DFT results

* 3C-SiC (No. 216), Al–vacancy defect pair (Al_{Si}–V_{C}), 3C polytype, charge 0, spin 1/2, about Cs symmetry, nucleus: Si with 3 C at 1.87 to 1.90 Å, with the most spin: PBEsol on HSE06 geometries (remark: another electronic state than HSE06's; the isotropic part lacks core polarization) isotropic hyperfine constant a(²⁹Si) -31.9 MHz, ²⁹Si dipolar hyperfine coupling T (A∥ = a_iso + 2T) -4.96 MHz
* diamond cubic Si, S–Sb defect pair (S_{Si}–Sb_{Si}), charge 0, spin 1/2, about C3v symmetry, nucleus: Si with 4 Si at 2.36 Å, 4.46 Å from the atom with the most spin, mean of 3 alike: r2SCAN on HSE06 geometries (remark: the cell is far too small for this state; the isotropic part lacks core polarization) isotropic hyperfine constant a(²⁹Si) -13.4 MHz, ²⁹Si dipolar hyperfine coupling T (A∥ = a_iso + 2T) 0.06 MHz
* β-Si3N4 (P63/m), Ag on Si's site, charge +1, spin 2, about Cs symmetry, nucleus: Si with 4 N at 1.71 to 1.76 Å, 1.76 Å from the atom with the most spin, the lower in axial coupling's size of 2 such: HSE06 (remark: the ground state is unsure; the isotropic part lacks core polarization) isotropic hyperfine constant a(²⁹Si) 7.38 MHz, ²⁹Si dipolar hyperfine coupling T (A∥ = a_iso + 2T) -0.20 MHz